crystal & symmetry & system & theory & remark & result \\
\hline
LaCuGa2Al & Imm2 & - & HISS+SOC & - & D(E) averaged from about 0.2 eV below to about 0.2 eV above E$_F$ 0.216 states/eV per atom \\
tetragonal silver bismuth fluoride (AgBiF$_4$) & I4$_1$/amd & (001) in-plane biaxial strain of +0.8% & PBEsol & - & theoretical VBM–CBM gap 2.9 eV \\
monoclinic rubidium tin hydride (RbSnH$_2$) & C2 & in the unit cell of RbGeH$_2$ & PBEsol & - & ε$_s$ 6 \\
triclinic Li$_6$Br$_2$ICl$_3$ & P1 & - & r2SCAN & - & direction-averaged optical dielectric constant 2.633; long-wavelength index of refraction (isotropic average) 1.623 \\
triclinic KGaGeSeS$_3$ & P1 & - & HISS & - & average volume per atom 27 Å³ per atom \\
orthorhombic gallium indium nitride (GaIn$_4$N$_5$) & Imm2 & - & r2SCAN & - & average volume per atom 15 Å³ per atom \\
tetragonal Fr$_2$PIBr$_4$ & I4mm & - & PBE0 & - & theoretical VBM–CBM gap 3.8 eV \\
triclinic Mo$_3$WS$_4$Se$_4$ & P1 & - & r2SCAN+rVV10 & - & mixing energy relative to MoSSe and WSSe in the Cm structure -1.73 meV per atom \\
tetragonal strontium tin carbide (SrSnC) & P4/nmm & in the unit cell of SrSnN & PBEsol & - & bulk resistivity at room temperature 29 μΩ·cm \\
tetragonal scandium silver selenide (ScAgSe$_2$) & P$\bar{4}$2$_1$m & - & PBEsol & doubtful & ε$_s$ 26 \\
Y2Sc4In2PN & I4/mmm & - & r2SCAN & - & D(E) averaged from about 0.4 eV below to about 0.4 eV above E$_F$ 0.499 states/eV per atom; largest normal-mode wavenumber at the simulation cell's Brillouin-zone center 465.5 1/cm \\
trigonal molybdenum chloride (MoCl$_6$) & P$\bar{3}$1m & under 0.5 GPa & PET-OMAD-S+D3(BJ) (machine-learned potential) & without LO-TO splitting & highest Γ-point phonon frequency 393 1/cm \\